formula & symmetry & system & theory & result \\
\hline
Zr-Mg compound Zr$_{3}$Mg & Pm$\bar{3}$n, #223 & - & LDA & theoretical band gap 0.00 eV \\
ordered W$_{0.6}$Mo$_{0.4}$N & Cm, #8 & biaxial ε$_{∥}$ = +0.5%, (100) plane & WC & density of states within about 0.2 eV of the Fermi level 0.510 states/eV per atom \\
GaBAsSb & R3m, #160 & - & LDA & theoretical smallest direct gap 0.837 eV \\
CaCdZnSb2 & P3m1 & -1% biaxial strain in the (0001) plane & rSCAN & theoretical band gap 0.44 eV \\
molybdenum vanadium sulfide MoVS$_{4}$ & P$\bar{6}$m2, #187 & biaxial ε$_{∥}$ = +0.5%, (0001) plane & r²SCAN & density of states within about 0.2 eV of the Fermi level 0.132 states/eV per atom; spin polarisation near the Fermi level -54.85 %; largest spin moment on one atom 0.986 μB \\
ordered Sn$_{0.2}$Ge$_{0.8}$S$_{0.2}$Se$_{0.8}$ & C2/m, #12 & +1.5% equibiaxial strain in (001), other strain components zero & rev-vdW-DF2 & energy relative to the unstrained cell 4.410 meV/atom; mean in-plane stress, positive in tension 1.942 GPa \\
SiGe & Cm & +1.2% biaxial strain in the (001) plane & Tersoff (force field) & energy relative to the unstrained cell 3.211 meV/atom; mean in-plane stress, positive in tension 1.983 GPa \\
barium lead zirconium oxide BaPbZr$_{2}$O$_{6}$ & Fm$\bar{3}$m, #225 & - & r²SCAN & density 7.069 g/cm³; mean distance to the nearest neighbour 2.265 Å; lattice constant a 8.365 Å; mean distance from the Pb site to its 12 nearest neighbours 2.958 Å \\
hexagonal Li3P & P63/mmc & +3% biaxial strain in the (0001) plane & PBE+D3 & energy relative to the unstrained cell 9.835 meV/atom; mean in-plane stress, positive in tension 3.530 GPa \\
ordered Hf$_{0.5}$Zr$_{0.5}$O$_{2}$ & Pc, #7 & biaxial ε$_{∥}$ = +1.5%, (100) plane & GGA-PBEsol & theoretical band gap 3.77 eV \\
ordered Sn$_{0.5}$Ge$_{0.25}$Si$_{0.25}$ & P3m1, #156 & +3% axial strain in the [0001] direction & GGA-PBEsol & density of states within about 0.2 eV of the Fermi level 0.270 states/eV per atom; mean Fermi velocity 4.936 10⁵ m/s \\
Ir-Co-Al compound Ir$_{2}$CoAl & P3m1, #156 & - & GGA-PBEsol & volume 13.1 Å³/atom \\
wurtzite indium antimonide & P6$_{3}$mc, #186 & -0.75% axial strain in the [1$\bar{1}$00] direction & PET-OMAD-S (machine-learned potential) & energy relative to the unstrained cell 0.305 meV/atom; uniaxial stress, positive in tension -0.370 GPa \\
Sc-Nb-Ni compound ScNbNi$_{2}$ & Pm, #6 & +3% axial strain in the [001] direction & MACE-MPA-0 (machine-learned potential) & volume 15.5 Å³/atom \\
vanadium niobium oxide VNbO$_{5}$ & Pm, #6 & biaxial ε$_{∥}$ = +0.8%, (001) plane & GGA-PBE & theoretical band gap 0.87 eV \\
MoSSe & - & freestanding sheet & vdW-DF-cx & theoretical smallest direct gap 1.656 eV \\